Computed values

A Si atom (bonded to 1 O at 1.64 Å and 3 N at 1.71 to 1.77 Å; 3.1 Å from the defect's centre; 1.7 Å into the amorphous Si3N4 from the interface) at an N dangling bond (backed by two Si) with Se in place of the N (charge +1; spin moment 1 μB; 4.2 Å into the amorphous Si3N4 from the interface) in a stack of SiO<sub>2</sub>/Si<sub>3</sub>N<sub>4</sub> interface was studied in HSE06 ΔSCF (remark: atoms' shifts narrowly missed their lab check; one small model of the interface; the mean of any spin-split line; the frozen core made Si's shifts 12% too large in test molecules), where its Si 2p binding energy shift with respect to the same atom without the defect equals 0.53 eV.

Within r²SCAN ΔSCF on r²SCAN+rVV10 geometries, a surface Si atom (bonded to 2 Co, and to O and Cl of the adsorbate; 0.7 Å above the adsorbate-free surface's top heavy atom) beside reacted MoOCl4 (split into Cl2MoO (on Co and Si), Cl (on Si) and Cl (on Co and Si)) on clean Si-Co-Si trilayer-terminated CoSi<sub>2</sub>(111) (adsorption density 0.91 nm⁻²) (remark: its lab check passed, but had no case like this; other products may be lower) is found to have a Si 2p3/2 core-level binding energy (CLBE, Fermi-level reference, aligned to one measured peak) of 100.16 eV, a ΔE<sub>B</sub>(Si 2p3/2) relative to the substrate line of 0.77 eV, an initial-state term of ΔE<sub>B</sub>(Si 2p3/2) relative to the substrate line of 0.52 eV and a final-state term of ΔE<sub>B</sub>(Si 2p3/2) relative to the substrate peak of 0.25 eV.

H at an interstitial site complexed with a Zn atom occupying an Al lattice site (H<sub>i</sub>–Zn<sub>Al</sub>) in α-alumina (total spin moment of 0 μB in the 0 charge state and 1 μB in the -1 charge state, with a metastable structure in the -1 charge state) was studied in r²SCAN (remark: one charge is never the lowest (negative U); such energies were too low in their lab check), where its vertical electron photoionization energy of the defect in charge state -1 equals 5.51 eV and its vertical emission energy for radiative hole capture at charge state -1 equals 1.65 eV.

Within DD-RSH-CAM, Co at an interstitial site (Co<sub>i</sub>) in rhombohedral barium titanate (remark: a lower state may be missing; a further charge may be stable; this method missed its lab check) is found to have a lowest stable charge state q of -1 e.

Within G0W0@ωB97X-D3(BJ)//ωB97X-D3(BJ), gaseous Pt(CO)3(NH3) (name: amminetricarbonylplatinum) (remark: not checked against measurements) is found to have an ionisation energy of occupied level 7, counted from the highest, degenerate levels grouped of 17.6 eV, an ionisation energy of occupied level 8, counted from the highest, degenerate levels grouped of 18.7 eV, an ionisation energy of occupied level 9, counted from the highest, degenerate levels grouped of 19.0 eV, an ionisation energy of occupied level 10, counted from the highest, degenerate levels grouped of 28.6 eV and an ionisation energy of occupied level 11, counted from the highest, degenerate levels grouped of 34.5 eV.

InGaZnO<sub>4</sub>:Ce (R3m, 11.1% substitution on the Zn site, [Ce] = 1.4×10²¹ cm⁻³) (ordered uncharged dopants in a crystal with separate gallium and zinc layers, r2SCAN-optimized lattice of the undoped material, spin-orbit effects ignored) was studied in r²SCAN (remark: the same calculation in HSE06 missed its lab check), where its calculated energy gap change due to doping, between the band edges of host character equals 0.216 eV.

the reaction Hf(MeCp)2(CH3)* → Hf(MeCp)2* + CH3* on Si-terminated HfSi(210) (axes b < c < a) was studied in r²SCAN+rVV10//rev-vdW-DF2 (remark: the same calculation in rev-vdW-DF2 missed its lab check), where its forward barrier E<sub>a</sub>,fwd, referenced to the adsorbed reactant equals 1.10 eV.

Within r²SCAN+rVV10, MgCp2 adsorbed on bare Cu2O(111) (undissociated, 0.81 molecules/nm²) (remark: not checked against measurements; partly dissociated, with a bond stretched by over 18%; a bond of the surface opens) is found to have an adsorption energy (negative if bound) of -2.67 eV.

Within rev-vdW-DF2, the elementary step Al(CH<sub>3</sub>)<sub>2</sub>Cl* → Al(CH<sub>3</sub>)Cl* + CH<sub>3</sub>* on NiAl(110) (Al/Ni termination) precovered with 8.5 CO per nm² (cell cross-section 0.94 nm^2) (remark: this method missed its lab check on clean surfaces' barriers; the barrier may be too high, as the path starts above the reactants' lowest state; any barrier to entering the layer is left out) is found to have an E<sub>TS</sub> relative to the gas-phase reactant of 0.17 eV.

the 6-cation-layer free-standing (0001) slab of hexagonal wurtzite GaN (P63mc) (2×2 supercell, 2 NH<sub>2</sub>⁻ adsorbed on the positive surface and as many H⁺ on the negative surface per 35 Å² cell) was studied in r²SCAN+rVV10 (remark: not checked against measurements), where its ECN of cation layer 1 from the P+ surface equals 3.7, its ECN of cation layer 2 from the P+ surface equals 3.8, its ECN of cation layer 3 from the P+ surface equals 3.9, its ECN of cation layer 4 from the P+ surface equals 3.9, its ECN of cation layer 5 from the P+ surface equals 3.9 and its ECN of cation layer 6 from the P+ surface equals 3.8.

Within HISS, interstitial O atom in the vicinity of the a-Al<sub>2</sub>O<sub>3</sub>/a-SiO<sub>2</sub> interface (located 2.7 Å from interface 1 within a-Al<sub>2</sub>O<sub>3</sub>, at q = 0 bonded to 1 Al + 1 Si, at q = -2 bonded to 3 Al, E<sub>F</sub> at the amorphous Al<sub>2</sub>O<sub>3</sub> VBM, vs molecular O<sub>2</sub>) (remark: one site in one model; its depth differs with its charge; not checked against measurements) is found to have a defect formation energy in charge state -1 of 4.01 eV.

Within ωB97X-D3(BJ), the transition state of the gas-phase protolysis Ga(C2H5)3 + CH3CH2OH → Ga(CH3CH2O)(C2H5)2 + C2H6 (singlet path) is found to have an imaginary-mode wavenumber (magnitude) of 1383 1/cm, a length of the additional Ga-H bond between the two reactants of 1.85 angstrom, an order of the additional gallium-hydrogen bond between the two reacting species from Mayer analysis of 0.12 and an overall charge on the first reactant's atoms by Hirshfeld (stockholder) partitioning of 0.04 e.